DFT results

Cr2N in P-31m, (10-10) surface | r²SCAN | surface energy σ: 2.2 J m⁻²
ordered Mg0.5Cd0.5As4(111) in P-1 | r2SCAN+rVV10 | surface energy σ: 0.7 J m⁻²
silver selenite(010) in P21/c | r2SCAN+rVV10 | surface energy σ: 0.6 J m⁻²
LaMnAsTe in I-4m2, (001) surface | r2SCAN+rVV10 | surface energy σ: 0.4 J m⁻²